Formula & Symmetry & Theory & Result & lab value \\
\hline
Cl5 Na2 Sc1 & P4/mmm, No. 123 & PET-OMat-S (machine-learned potential) & min. optical phonon freq. at Γ (imag. as negative) -108.4 cm^-1 & - \\
C1 Cl6 Ga4 O1 & R3m, No. 160 & r2SCAN+D3(BJ) & min. optical phonon freq. at Γ (imag. as negative) -63.45 cm^-1 & - \\
Sn3Pb2Si3 & P3m1 & r²SCAN & min. optical phonon freq. at Γ (imag. as negative) 31.45 cm^-1 & - \\
Co1 I6 Sn2 & C2/m, No. 12 & r2SCAN+rVV10 & min. optical phonon freq. at Γ (imag. as negative) 18.05 cm^-1 & - \\
S5 Se1 Sn2 Ti1 & Cm, No. 8 & rVV10 & min. optical phonon freq. at Γ (imag. as negative) -51.22 cm^-1 & - \\
Sc3Tl2InTe6 & C2/m & PET-MAD-S 1.6 (machine-learned potential) & min. optical phonon freq. at Γ (imag. as negative) 32.93 cm^-1 & - \\
Ag1 Cu1 Sn2 & P4/mmm, No. 123 & GGA-PBEsol & min. optical phonon freq. at Γ (imag. as negative) 28.97 cm^-1 & - \\
MoSSe & P21/m & rVV10 & min. optical phonon freq. at Γ (imag. as negative) 120.6 cm^-1 & - \\
Al1 Ca1 Ga2 Zn1 & I-4m2, No. 119 & r²SCAN & min. optical phonon freq. at Γ (imag. as negative) 89.44 cm^-1 & - \\
Al1 Ta1 Ti2 & Fm-3m, No. 225 & GGA-PBEsol & min. optical phonon freq. at Γ (imag. as negative) 167.1 cm^-1; electron-phonon mass enhancement parameter λ 0.615; electron mean free path at room temperature 2.500 nm & - \\
Bi1 F1 O1 & P6$_3$mc, No. 186 & r²SCAN & min. optical phonon freq. at Γ (imag. as negative) 50.81 cm^-1; mean clamped-ion dielectric constant 5.398; isotropically averaged refractive index n(λ → ∞) 2.323; Δn (n$_e$ − n$_o$) 0.062 & Bi1 F1 O1 (zavaritskite, P4/nmm): refractive index 2.213 (at 589 nm) \\
C15 ZrCr$_2$ & Fd-3m, No. 227 & SG4 & min. optical phonon freq. at Γ (imag. as negative) 190.0 cm^-1 & - \\